Calculated properties

Within r2SCAN, a Zn atom (neighbours O at 1.98, 1.99 and 1.99 Å; H at 1.63 Å; nearest metal Zn at 2.86 Å; 1.63 Å from the defect) at interstitial H (charge -1; as H on metal; nearest metals Zn at 1.6 Å, Zn at 1.7 Å, Zn at 2.9 Å, In at 2.9 Å and Ga at 3.0 Å) in amorphous In-Ga-Zn oxide (In:Ga:Zn = 5:1:3) (remark: such values missed their lab check; a learned potential made the glass; usually not the lowest form at this charge) is found to have a quadrupole coupling C_Q of ⁶⁷Zn of -8.2 MHz and a field-gradient asymmetry η of 0.30.

the reaction WHCp2* → WH(Cp)* + (Cp)* on W(110) was studied in r²SCAN+rVV10//rev-vdW-DF2 (remark: this method puts whole depositions too far uphill), where its reaction energy (each species adsorbed separately) equals -0.44 eV.

Within r²SCAN+rVV10, P42/nmc tetragonal ZrO₂ containing 3.12% scandium and 3.12% niobium on the metal sites (stress-free, one quasi-random Zr30ScNbO64 cell) is found to have an effective coordination number of O of 3.3 and a mean bond length of O of 2.146 Å.

A Ga atom (bonded to 4 O; 3.92 Å from the defect) at an O vacancy (charge +2; the missing O was bonded to 2 In and 1 Zn; nearest metals In at 2.2 Å, Ga at 2.4 Å, Zn at 2.7 Å, Ga at 3.0 Å and In at 3.0 Å) in amorphous-phase InGaZnO₄ was studied in r2SCAN (remark: such values missed their lab check; a learned potential made the glass; the sign means little, as η is near 1), where its quadrupole coupling C_Q of ⁷¹Ga equals -8.9 MHz and its field-gradient asymmetry η equals 0.98.

a rutile cell of 8 TiO₂ formula units in which tin replaces 1 of the titanium atoms ((110) film at -2% biaxial strain, space group C2/m, the ideal rutile cell's axes a ≤ b) was studied in PBEsol on r²SCAN+rVV10 geometries (remark: not checked against measurements), where its mean Born effective charge of O along a equals -2.88 e, its mean Born effective charge of O along b equals -2.88 e and its mean Born effective charge of O along c equals -3.49 e.

Si₃H₈* → SiH₃SiHSiH₃* + H* on the Si-terminated tetragonal WSi₂(112) surface was studied in RPBE//rev-vdW-DF2 (remark: the reactant is unbound in this method, so this means little), where its activation barrier from the adsorbed reactant equals 0.42 eV.

Pt migration by the interstitial mechanism in diamond-cubic Ge (space group Fd-3m) (path: the lowest for long-range travel, charge 0) was studied in r2SCAN (remark: this method missed its lab check), where its lowest principal value of the saddle's elastic dipole less the ground state's orientation average (positive if it expands the crystal) equals -3.9 eV, its middle principal value of the saddle's elastic dipole less the ground state's orientation average (positive if it expands the crystal) equals -2.6 eV and its highest principal value of the saddle's elastic dipole less the ground state's orientation average (positive if it expands the crystal) equals 2.8 eV.

BH on Mo(111) (1.2 nm² cell) was studied in optB88-vdW//rev-vdW-DF2, where its mean formation energy per adsorbate (0.8 per nm², against BH3(g) and H2(g)) equals -1.62 eV, its mean formation energy per adsorbate (5.8 per nm², against BH3(g) and H2(g)) equals -2.08 eV, its mean formation energy per adsorbate (8.3 per nm², against BH3(g) and H2(g)) equals -2.04 eV, its mean formation energy per adsorbate (11.6 per nm², against BH3(g) and H2(g)) equals -1.98 eV, its mean formation energy per adsorbate (14.1 per nm², against BH3(g) and H2(g)) equals -1.81 eV and its mean formation energy per adsorbate (17.5 per nm², against BH3(g) and H2(g)) equals -1.70 eV.

H₃O⁺-assisted hydrolysis of In(OH)₂(H₂O)–NH₂ (a cluster mimicking InN) at the In–N bond in water (3 further explicit waters, etchant at 1 mol/L, hydrolysis) was studied in LC-ωPBE-D3(BJ)/SMD//B3LYP-D4 (remark: this method missed its lab check; includes the metal's uptake of water; the metal may hold too few waters), where its Gibbs energy of the reactant complex relative to the separated reactants (25 °C) equals -35.5 kJ/mol, its Gibbs energy of the transition state relative to the separated reactants (In-N breaks, 25 °C) equals 18.9 kJ/mol and its Gibbs energy of the product complex relative to the separated reactants (25 °C) equals -19.0 kJ/mol.

Within r²SCAN+rVV10, regular Zn-O bond near the a-SiO₂/a-InGaZnO₄ interface (0.6 Å into the amorphous SiO2 from interface 1, total charge 0, reaction: among the atoms of Zn-O + NH3, a step that breaks In-O, In-O, Zn-O, Zn-O, Zn-O, Si-N and N-H and forms In-O, Zn-N, Zn-O, Zn-N and O-H) (remark: one path at one site in one model; a more direct path may be much lower; may include a change elsewhere in the stack; not checked against measurements) is found to have a forward barrier of 4.04 eV and a reverse barrier of 1.74 eV.

Within ωB97M-V//ωB97X-D3(BJ), the gas-phase oxidative addition Ru(tmm)(CO)2 + CH3CH2I → Ru(C2H5)(tmm)I(CO)2 (tmm: trimethylenemethane) (remark: this method missed its lab check on activation energies; backside and radical paths weren't searched) is found to have an activation enthalpy at 298 K (from separated reactants, singlet path) of 60.0 kJ/mol.

An O atom (bonded to 3 In; 2.92 Å from the defect) at an O vacancy holding one H (charge +1; as H on metal; the missing O was bonded to 3 In; nearest metals In at 1.6 Å, In at 2.2 Å, In at 2.4 Å, In at 3.1 Å and In at 3.8 Å) in amorphous In2O3 was studied in LAK on r²SCAN geometries (remark: such values missed their lab check; a learned potential made the glass; includes a lasting rearrangement of the glass), where its quadrupole coupling C_Q of ¹⁷O equals 3.78 MHz.

Within r²SCAN + Landauer transport, aluminum in place of iridium at an asymmetric 52.2° Σ75 (3 4̄ 0)/(2 1̄1 10) grain boundary in IrAl with the CsCl structure (lowest arrangement found, 5.95 antisite atoms per nm²) (remark: this method missed its lab check on pure metals' clean boundaries; includes any change in the boundary's own structure; a lower structure may exist; may not be converged) is found to have a specific resistance added to the clean boundary's of 5.87 fΩ m².

C₆H₆ adsorbed on the Rh (211) facet was studied in detailed balance with unit sticking on r²SCAN+rVV10//rev-vdW-DF2 (remark: the same calculation in rev-vdW-DF2 missed its lab check on binding energies; the slab's lower magnetic state isn't used), where its log10 of the desorption rate constant in s⁻¹ (200 °C) equals -13.8, its log10 of the desorption rate constant in s⁻¹ (300 °C) equals -8.4 and its log10 of the desorption rate constant in s⁻¹ (400 °C) equals -4.7.

An O atom (neighbours Zn at 1.90 Å (which has 3 O), Zn at 1.97 Å (4 O), Zn at 1.98 Å (4 O), Zn at 2.25 Å (5 O); 2.46 Å from the defect) at interstitial H (charge 0; as H on metal; nearest metals Zn at 1.7 Å, In at 2.0 Å, Zn at 2.7 Å, In at 2.8 Å and Zn at 3.2 Å) in a-In–Ga–Zn–O with cation ratio In:Ga:Zn = 1:1:4 was studied in LAK on r²SCAN geometries (remark: a learned potential made the glass; the structure isn't a minimum in HSE06; this form is never the stable one in HSE06), where its isotropic ¹⁷O hyperfine coupling equals -23.5 MHz, its principal ¹⁷O hyperfine value (smallest in size) equals -4.1 MHz, its principal ¹⁷O hyperfine value (middle in size) equals -4.2 MHz and its principal ¹⁷O hyperfine value (largest in size) equals -62.0 MHz.

An O atom (bonded to 1 In, 1 Ga and 2 Zn; 3.53 Å from the defect) at interstitial H (charge +1; as a hydroxyl; nearest metals Ga at 2.3 Å, In at 2.4 Å, Ga at 2.5 Å, Ga at 2.8 Å and In at 3.0 Å) in a-In–Ga–Zn–O with cation ratio In:Ga:Zn = 2:1:1 was studied in r2SCAN (remark: not checked against measurements; a learned potential made the glass; without the cell's charged background, about 0.2 eV higher per unit of positive charge; with the core hole its sign may differ), where its initial-state O 1s binding-energy shift (relative to its element's mean in the defect-free film) equals 0.32 eV and its initial-state O 1s binding-energy shift (relative to the same atom without the defect) equals 0.08 eV.

Within PBEsol on rescaled r²SCAN geometries, a free-standing 1.02 nm thick (100) film of Al3Sc (space group Pm-3m) (5 atomic layers, both faces Al-terminated, with 6 O atoms/nm² adsorbed in an ordered layer on the top face, 300 K, current along [010]) (remark: not checked against measurements) is found to have a ballistic conductance per width (Fermi level shifted by -0.2 eV) of 4.37 G₀/nm, a ballistic conductance per width (Fermi level shifted by -0.1 eV) of 4.71 G₀/nm, a ballistic conductance per width (Fermi level shifted by +0.1 eV) of 5.90 G₀/nm and a ballistic conductance per width (Fermi level shifted by +0.2 eV) of 5.75 G₀/nm.

An ordered monolayer of the sulfonic acid C10H5F17O3S (R-SO3H → RSO3* + H*, R = 1H,1H,2H,2H-perfluorodecyl, H* on a surface anion) on bare (1̄11)-oriented monoclinic HfO₂ surface (3.44 molecules per nm², 3 per cell) was studied in rev-vdW-DF2 (remark: this kind of calculation missed its lab check; such changes were mostly too negative), where its change in work function on coating (the step in the vacuum level, with no band bending) equals 0.43 eV.

Within DD-PBE0 on HSE06 geometries, the Se_O defect in α-quartz silicon dioxide (space group P3₂21) (charge -1, spin 1/2, about C1 symmetry, nucleus: O with 2 Si at 1.60 to 1.69 Å, 1.69 Å from the atom with the most spin) (remark: this charge is never the stable one) is found to have an isotropic ¹⁷O hyperfine coupling a of -105 MHz, an axial ¹⁷O hyperfine coupling b (A∥ = a + 2b) of -17.9 MHz, a quadrupole coupling eQVzz/h of ¹⁷O of -4.28 MHz and a net spin on the atom (in its Voronoi cell) of 0.118 electrons.

Within LDA, polar orthorhombic (Pca21) ZrO2 with Al on 6.25% of the cation sites and F on 3.12% of the anion sites (stress-free, one quasi-random Zr30Al2O62F2 cell, uniform polarization reversal with oxygen crossing the cation planes, through Pbcm) (remark: not checked against measurements) is found to have a switching barrier of 119.0 meV per formula unit, an energy of the reversed state relative to the start, with the dopants left in place of 6.1 meV per formula unit and a spontaneous polarization (half the charge switched along c) of 70.2 μC/cm².

wurtzite Al0.67Sc0.33N with Mg on 4.17% of the cation sites and Hf on 4.17% of the cation sites (stress-free, one quasi-random Al28Sc16Hf2Mg2N48 cell) was studied in r2SCAN, where its static permittivity perpendicular to c (at fixed strain) equals 9.64 and its static permittivity along c (at fixed strain) equals 13.52.

Within rev-vdW-DF2, CH₂CH* → C₂H₂* + H* on Al/Ni-terminated NiAl(110) (remark: not checked against measurements) is found to have a reaction energy (each species adsorbed separately) of -0.33 eV.

CH₄ on the 2×1 reconstructed Si(100) surface terminated by one F per dimer atom (coverage 0.85 per nm², intact) was studied in HSE06-D3//r²SCAN+rVV10 (remark: not checked against measurements), where its adsorption energy (negative if bound) equals -0.12 eV.

wurtzite Al0.83Sc0.17N with compensating vacancies on 2.08% of the cation sites and compensating vacancies on 2.08% of the N sites (stress-free, one quasi-random Al39Sc8N47 cell) was studied in r²SCAN+rVV10, where its density equals 3.263 g/cm³, its effective polar phonon frequency (perpendicular to c) equals 625 cm-1 and its effective polar phonon frequency (along c) equals 526 cm-1.

one Mo atom on free-standing monolayer 1H-MoS2 with Re in place of one Mo (at the transition state for passing through) was studied in r²SCAN+rVV10, where its distance from the sheet's mid-plane equals 0.14 Å, its Bader charge of Mo equals 1.15 e, its Hirshfeld moment of Mo equals 0.01 μB, its net spin moment equals 1 μB, its shortest Mo-S distance equals 2.37 Å and its shortest Mo-Mo distance equals 2.46 Å.

Within LDA, tin-doped monoclinic HfO₂, S.G. P21/c, 6.25% cation-site doping, 3.12% of O sites vacant and uncompensated (stress-free, one quasi-random Hf30Sn2O62 cell) (remark: not checked against measurements) is found to have an energy relative to the polar Pca21 phase of -31.1 meV per formula unit.

SiH₃Cl on Si/Ti-terminated Ti₅Si₃(0001) was studied in detailed balance with unit sticking on r²SCAN+rVV10//rev-vdW-DF2 (remark: the same calculation in rev-vdW-DF2 missed its lab check on binding energies; run without spin, with rev-vdW-DF2's change with spin added; the program warned about an electronic state), where its log10 of the desorption rate constant in s⁻¹ (200 °C) equals -12.5, its log10 of the desorption rate constant in s⁻¹ (300 °C) equals -7.4 and its log10 of the desorption rate constant in s⁻¹ (400 °C) equals -3.8.

The Siᵢ defect in cubic titanium mononitride (TiN) (space group Fm3̄m) was studied in PBEsol on r²SCAN geometries (remark: not checked against measurements), where its solution energy (against bulk Si) equals 7.98 eV.

Cl on S's site in 3R-MoS2 (space group R3m) (on the 3a site with 3 Mo neighbours at a mean 2.40 Å) was studied in DD-RSH-CAM (remark: a charge may not be stable; this method missed its lab check), where its transition level above valence band (0/-1) equals 1.27 eV and its transition level below conduction band (0/-1) equals 0.11 eV.

Slip by 1/2[110] on (001) in cubic indium(III) arsenide (InAs) (space group F4̄3m) (between atomic planes 1.53 Å apart) was studied in PBEsol on r²SCAN geometries (remark: not checked against measurements), where its unstable stacking fault energy (relaxed only along the normal) equals 1366 mJ/m².

Within r²SCAN-D4/SMD//B3LYP-D4, the aqueous cleavage of the Si-O bond of SiH3-OSiH3 (a cluster model of hydrogen silsesquioxane) by acid hydrolysis with H3O⁺ (3 further explicit waters, etchant at 1 mol/L, associative path) (remark: this method missed its lab check; the change with temperature is unreliable; probably too high, as the hydronium must stay beside the bond) is found to have a log10 of the Eyring rate per bond in s⁻¹ (80 °C, 1 mol/L of etchant) of 0.9 and a log10 of the Eyring rate per bond in s⁻¹ (160 °C, 1 mol/L of etchant) of 1.6.

the reaction C₂H₅Cl⁺(g) → CH₃CHCl(g) + H⁺(g) (parent molecule: chloroethane) was studied in ωB97M-V//ωB97X-D3(BJ) (remark: not checked against measurements), where its dissociation energy at 0 K equals 6.74 eV.